r2SCAN ΔSCF on r2SCAN+rVV10 geometries gives a C atom (in C4H13N2Si; bonded to 3 H and N; one of 4 alike) of the adsorbed product of the step O-H* + SiH(NMe2)3 → O-SiH(NMe2)2* + HNMe2 on SiO2(101) (α-cristobalite, single SiOH: 4.9 nm⁻²) (adsorbed at an areal density of 0.61/nm²) (remark: not checked against measurements; the product may have lower forms) a C 1s core-level shift relative to C bonded to 3 H and N in gas-phase SiH(NMe2)3 of 0.08 eV.

r2SCAN molecular dynamics predicts that the recoil ejection of HfF from the surface of amorphous HfO2 with 6.7 OH per 100 Å², then with 6.7 OH per 100 Å² replaced by F (single trajectory, 16.91 eV kick to the whole HfF group along the outward normal (2 Hf-O and 3 Hf-F surface bonds, Hf 1.90 Å below the topmost atom), 1.19 nm² cell at 0 K, fragment taken as the kicked atoms with the ligands they carried, less any lost on the way) (remark: a learned potential made the glass) has a maximum force holding the departing fragment back of 8.88 eV/Å and a fragment rise at F_max of 1.43 angstrom.